O₂/Ru(0001) (θO = 1/2 ML)
functional: r2SCAN (our DFT code)
O₂ dissociation barrier: 0.00 eV
dissociative chemisorption energy ΔE_diss of O₂: -3.83 eV
work function prior to adsorption of O₂: 5.82 eV

Σ11(113) Ir GB with B inserted interstitially at position 1
functional: PET-MAD (a learned potential)
mean segregation energy ΔE_seg per point defect: -0.938 eV
grain boundary formation energy: -0.767 J/m^2
excess volume per unit area: 0.472 Å

oxygen on Rh_ML/Pt(111)
functional: r2SCAN (our DFT code, four layers)
oxygen adsorption energy (θ = 1/4 ML): -2.71 eV
E_ads(O) from 1/4 to 1/2 ML: -2.18 eV
E_ads(O) from 1/2 to 1 ML: -1.70 eV
frequency of the oxygen vibration normal to the surface at 1/4 ML coverage: 434 cm^-1

Σ3 (110) twist boundary in molybdenum with the host atom at the compressed site removed
functional: PET-MAD (a learned potential)
mean segregation energy ΔE_seg per point defect: -0.265 eV
excess volume per unit area: 0.533 Å

Ga_Si at film site 11 (coordinated by 7 Ti and 2 Si) of the a-Ti₀.₅₀(Si,Ge)0.50/Si₀.₅Ge₀.₅ contact (sample 7)
functional: DFT (r2SCAN)
added volume ΔV from the dopant: 1.99 Å³
E_res after dopant removal: -0.00028 eV
magnitude of the residual volume change ΔV_res after dopant removal: 0.29 Å³

a-Ti₀.₅₀(Si,Ge)0.50/Si₀.₅Ge₀.₅ contact sample 10 with As incorporated on Ge site 4 (layer 2, neighbouring atoms: 2 Ti, 2 Ge, 1 Si)
functional: a tunnelling model on r2SCAN (VASP, relaxed)
log₁₀ of contact resistivity ρc in Ω-cm²: -9.30

P substituting for Si in the film (site 1, 2 Ge and 2 Si neighbors) of the amorphous Ti₀.₅₀(Si,Ge)0.50/Si₀.₅Ge₀.₅ contact (sample 11)
functional: a tunnelling model on r2SCAN (VASP, relaxed)
log₁₀ of contact resistivity ρc in Ω-cm²: -8.95

substitutional Se on Ge site 7 (3 Ti, 2 Ge and 1 Si neighbors) in plane 1 of the amorphous Ti₀.₅₀(Si,Ge)0.50/Si₀.₅Ge₀.₅ contact (wide sample 3)
functional: HSE06+SOC
segregation energy relative to the bulk: -1.97 eV
change in n-type Schottky barrier height: -0.0803 eV